DFT results

compound & space group & case & theory & remark & result \\
\hline
orthorhombic Rh$_{2}$Si & Pnma & silicon interstitial & r2SCAN & this method missed its lab check on diffusion in compounds & E$_{m}$ (∥ a) 0.72 eV; diffusion activation energy Q along the a axis, defect formation plus migration, stoichiometric composition at 300 °C 4.70 eV; a-direction migration barrier E$_{m}$ (reference: lowest metastable intermediate on the path) 0.52 eV; b-axis migration barrier 0.38 eV; activation energy for diffusion along b (formation + migration), stoichiometric crystal at 300 °C 4.36 eV; migration energy along the c axis 1.06 eV \\
C$_{2}$H$_{5}$ transfer from adsorbed Al(Me-amd)(C$_{2}$H$_{5}$) to the Al/Ir-terminated IrAl(110) surface to form adsorbed Al(Me-amd) & - & Me-amd: N,N'-dimethylacetamidinate & optB88-vdW//rev-vdW-DF2 & this method puts whole depositions too far uphill & reaction energy at infinite separation of the adsorbed species -0.20 eV \\
surface-bound SiH$_{2}$Cl$_{2}$ on silicon-terminated TaSi$_{2}$(10$\bar{1}$2) & - & - & rev-vdW-DF2 & this method missed its lab check; some starts fell apart, so it may be short-lived & adsorption energy E$_{ads}$ (negative = bound) -0.88 eV; formation energy taking HCl(g), SiH$_{4}$(g) and H$_{2}$(g) as reference states -2.47 eV \\
low-k organosilicate glass (SiCOH) with a 2:3 CH3:Si ratio (Si$_{27}$C$_{18}$O$_{45}$H$_{54}$ supercell) & - & reaction Si-CH3 + H2O → Si-OH + CH4 of one molecule with one Si-CH3 bond, one site picked for a low-lying product, d(Si–C) = 1.84 Å, attacked Si bound to 3 O + 1 C, leaving C to 3 H + 1 Si, ∠Si–C–X = 107°, 112°, 113° & r2SCAN on r2SCAN+rVV10 geometries & barely checked against measurements; the glass is a bond-switching model; probably about 0.2 eV too low, to judge by coupled cluster on molecules & TS energy (relative to the isolated molecule and bare glass) 2.07 eV; E$_{act}$ with respect to the molecule's most favorable state next to the bond 2.16 eV \\
the aqueous cleavage of the Si-O bond of Si(CH3)(OH)2-OSiH3 (a cluster model of a low-k organosilicate) by acid hydrolysis with H3O⁺ & - & 3 further explicit waters, etchant at 1 mol/L, associative path & ωB97M-V/C-PCM//B3LYP-D4 & this method missed its lab check; probably too high, as the hydronium must stay beside the bond & activation free energy at 25 °C (largest rise from the reactants or any earlier minimum) 86.9 kJ mol⁻¹; log10(k$_{Eyring}$/s⁻¹) per bond at 25 °C with 1 mol/L etchant -2.4 \\
gas-phase reaction WF6 + Si(OCH3)(OSiH3)3 → W(OSi(OSiH3)3)F5 + CH3F & - & second reactant: a molecular model of a methoxy group; surface modeled: silica & ωB97X-D3(BJ) & - & d(W–O) of the new bond in the first product 1.82 Å; MBO(W–O) for the new bond in the first product 1.27; Hirshfeld charge q(W) in the first product 0.97 e; r(C–F) for the bond formed in the second product 1.39 Å; Mayer's bond order for the new carbon-fluorine bond in the second-listed product 0.86; Hirshfeld (stockholder) charge on the second product's C atom -0.01 e \\
gas-phase dissociative ionization e⁻ + GeCl3(OEt) → GeCl3⁺ + OEt + 2 e⁻ & - & - & ωB97M-V//ωB97X-D3(BJ) & not checked against measurements; a structure keeps a stray imaginary mode & thermochemical threshold at 0 K 12.07 eV \\
monoclinic Ga$_{2}$O$_{3}$ & - & carbon replacing oxygen, O site, CN = 3 (Ga), d$_{avg}$ = 1.91 Å, M = 1 μB (q = +3), 0 μB (q = +2), metastable at q = +3 & HISS & it has rearranged away from the named sites; one charge is never the lowest (negative U); the host also self-traps holes; such values missed their lab check & vertical emission energy for radiative hole capture at charge state +2 0.80 eV; optical ionization energy (vertical) for hole detrapping from charge +3 3.92 eV \\
pseudomorphic Ni_2ML/Co(0001) surface & - & - & r2SCAN+rVV10 & the added element's arrangement is assumed & vacuum work function 4.99 eV \\
gas-phase unimolecular decomposition of the Ir(SiH$_{3}$)(CO)$_{4}$ cation to the Ir(SiH$_{3}$)(CO)$_{3}$ cation and neutral CO & - & - & ωB97M-V//ωB97X-D3(BJ) & not checked against measurements; far from the other functionals & fragmentation energy at 0 K 1.55 eV \\
the gas-phase dissociative electron attachment e⁻ + IrF3 → IrF2 + F⁻ & - & - & B2GP-PLYP-D3(BJ)//ωB97X-D3(BJ) & not checked against measurements & thermochemical threshold at 0 K -0.31 eV \\
clean Ru(0001) & - & reaction Hf(MeCp)2Me(OMe) → C14H19HfO* + H* (by C-H scission; Hf(MeCp)2Me(OMe) = methoxo(methyl)bis(methylcyclopentadienyl)hafnium) at a full inhibitor layer of acetylacetone (enol) (bound by Hacac → C5H7O2* + ½ H2; 2.5 per nm²), supercell area 1.57 nm², p$_{gas}$ = 10 Pa & transition-state theory on optB88-vdW//r2SCAN+rVV10 & not checked against measurements; assumes that the H is carried off; with estimated vibrations & log10 of the net turnover frequency in s⁻¹ at 150 °C, neglecting competing reactions -11.6; log10 of the net turnover frequency in s⁻¹ at 250 °C, neglecting competing reactions -10.3; log10 of the net turnover frequency in s⁻¹ at 350 °C, neglecting competing reactions -9.3 \\